First-principles data

HISS+SOC run on silver hafnium chloride (Ag2HfCl6) (space group P-31m), two-dimensional structure, N = 4 layers (remark: doubtful: the cell may not be fully relaxed) finished: CBM depth below vacuum = 3.75 eV
HSE06 hybrid DFT run on lanthanum yttrium oxide (LaYO3) (space group R-3), (0001) facet, 10.2-Å-thick slab finished: CBM depth below vacuum = 0.71 eV
DFT (PBEsol) run on cesium magnesium iodide (Cs2MgI4) (space group I4/mmm), (100) facet, 11.6-Å-thick slab finished: CBM depth below vacuum = 2.62 eV
vdW-DF3-opt1 run on indium lead fluoride (In2PbF4) (space group I4/mmm), two-dimensional structure, N = 3 layers finished: CBM depth below vacuum = 3.54 eV
DFT (PBEsol) run on cesium scandium sulfide (CsScS2) (space group R3m), (11-20) facet, 5.7-Å-thick slab finished: CBM depth below vacuum = 2.40 eV
r2SCAN meta-GGA run on Al2Ga3NP4, (010) thin film, roughly 8 angstroms thick, using the ordered phase's crystallographic axes finished: CBM depth below vacuum = 4.00 eV
MS-PBEl run on Ba2O2S2Si(010) (space group P21/m), 6.1-Å-thick slab finished: CBM depth below vacuum = 1.04 eV
HISS run on protactinium chloride (PaCl4) (space group I41/amd), (001) facet, 11.2-Å-thick slab finished: CBM depth below vacuum = 3.59 eV
HISS run on zirconium palladium oxide (ZrPd2O6) (space group P-31m), (11-20) facet, 10.2-Å-thick slab finished: CBM depth below vacuum = 5.84 eV
HSE06 hybrid DFT run on Cl3HMn (space group P-1), two-dimensional structure, N = 2 layers (remark: not the ground state) finished: CBM depth below vacuum = 2.80 eV
rVV10 run on ClSbSe (space group P63mc), two-dimensional structure, N = 2 layers (remark: doubtful) finished: CBM depth below vacuum = 6.25 eV
r2SCAN meta-GGA run on tin oxide (Sn2O3), Sb_Sn defect (6-fold site) in a sheet, 1 out of 12 (remark: doubtful) finished: CBM depth below vacuum = 3.91 eV